First-principles data

r²SCAN run on Rh2VSn (Fm-3m) finished: modulus of rigidity = 43.9 GPa, E = 122 GPa
r2SCAN+rVV10 run on CsCuBrCl2 (I4/mcm) finished: modulus of rigidity = 13 GPa, E = 33 GPa
r²SCAN run on NaAl(CO3)2 (R3) finished: modulus of rigidity = 40 GPa, E = 100 GPa
r²SCAN run on Na2CaAl2Si2B12 (I4/mmm), without spin polarization finished: modulus of rigidity = 72 GPa, E = 178 GPa
r²SCAN run on LiIr (P-6m2) finished: modulus of rigidity = 66 GPa, E = 174 GPa
r²SCAN run on Lu2Ni2Sn (Cmmm) finished: modulus of rigidity = 36 GPa, E = 95 GPa
r²SCAN run on YCo4B4 (P4_2/nmc) finished: modulus of rigidity = 113.4 GPa, E = 293 GPa
r2SCAN+rVV10 run on NaCaUCl6 (P3) finished: modulus of rigidity = 21.4 GPa, E = 55.6 GPa
PBE run on cubic perovskite NaNbO3 finished: modulus of rigidity = 103 GPa, E = 261 GPa
r2SCAN+rVV10 run on RbZn2(BO3)Cl2 (R32) finished: modulus of rigidity = 13 GPa, E = 35 GPa
r2SCAN+rVV10 run on Bi2HgTe3 (P-3m1) finished: modulus of rigidity = 18 GPa, E = 45 GPa
r2SCAN+rVV10 run on K2Mo5O15 (P2_1/m) finished: modulus of rigidity = 43 GPa, E = 107 GPa
r2SCAN+rVV10 run on CuHg2GaTe4 (I-42m) finished: modulus of rigidity = 18 GPa, E = 49 GPa
r2SCAN+rVV10 run on ordered CuI0.25Br0.75 (P-43m) finished: modulus of rigidity = 12 GPa, E = 33 GPa
r²SCAN run on Y2NiPd3In2 (P-4m2) finished: modulus of rigidity = 33.2 GPa, E = 91 GPa
r²SCAN run on ZrNiGe (Pnma) finished: modulus of rigidity = 90 GPa, E = 228 GPa